Calculated properties

1. otherwise clean GaN(10-10) surface, reaction GeH4(g) + NH2* → NH(GeH3)* + H2(g) (exchange with a surface group; the two bonds swap partners) at a surface Ga atom, a neighbouring N bears H, 1.32 nm² cell: transition-state theory on RPBE//r²SCAN+rVV10 (remark: not checked against measurements) log10 of the rate of crossing the barrier in s⁻¹ (from the gas at 1 Torr, per free site, 700 °C) -1.2, log10 of the rate of crossing the barrier in s⁻¹ (from the gas at 1 Torr, per free site, 900 °C) -0.6, log10 of the rate of crossing the barrier in s⁻¹ (from the gas at 1 Torr, per free site, 1100 °C) -0.1